First-principles data

When PbBi2Po2S2 in R-3m is calculated with r²SCAN+rVV10, the magnetic moment is 0.00 μB/atom.

When SrCa2As2 in P-3m1 (elements: metals) is calculated with r2SCAN, the lowest antisite pair formation energy is 0.58 eV.

When In2Bi in P63/mmc is calculated with r²SCAN+rVV10, the G-modulus is 11 GPa and the E is 30 GPa.

We ran r2SCAN on SrPd3O4 in Pm-3n and found that its bulk elastic modulus is 174 GPa.

We ran r²SCAN+rVV10, against HSE06's band edges on Zn vacancy in HgZn3Se4 in Pmn21 and found that its peak emission energy Eem of the defect is 0.00 eV and its classical capture barrier is 0.04 eV.

When ilmenite CoMnO3 is calculated with r2SCAN, the magnetic moment is 0.00 μB/atom. As measured, CoMnO3 (R-3) has a saturation moment per atom of 0.144 μB (ilmenite, extrapolated to 0 K and infinite field).

When the (023) facet of HfTa2N4 in Cmcm is calculated with r2SCAN, the surface energy σ is 1.42 J/m2.

We ran r2SCAN on Dy5Co2Ru in I4/mcm and found that its bulk elastic modulus is 72 GPa.

We ran HSE06 without dispersion (on r²SCAN+rVV10's structures) on SrBi2O4 in C2/m (scheme: MBD-FI, parts: layers) and found that its exfoliation energy per unit area from dispersion-uncorrected HSE06 is 0.8 meV Å⁻².

We ran the study of a defect in HSE06 (with r²SCAN's lattice and size correction) on F_O in CaAs2O6 in P-31m and found that its defect acceptor ionization energy EA − EV calculated with HSE06 is 4.42 eV, its deepest defect level from the nearest band edge (HSE06) is 1.36 eV and its dopant donor ionisation energy from the conduction-band edge calculated with HSE06 is 1.36 eV.

When double perovskite Ba2YSbO6 in Fm-3m is calculated with r2SCAN, the volume is 15.0 Å³/atom.

We ran r2SCAN on Er3CuAl3Ge2 in P-62m and found that its volume is 19.0 Å³/atom.

We ran HSE06 on AsS2 in C2 and found that its calculated Eg is 2.21 eV.

When Lu12BiSb3O28 in C2/m is calculated with r²SCANh, the volume is 12.7 Å³/atom.

We ran r2SCAN on Cr3Ir7 in C2/m (nonmagnetic calculation) and found that its calculated density is 18.59 g/cm^3, its cohesive energy per atom is 6.12 eV per atom and its Fermi-level density of states is 0.965 per eV per atom.

When the (100) facet of cobalt orthogermanate in Fd-3m is calculated with r2SCAN, the surface energy σ is 1.14 J/m2.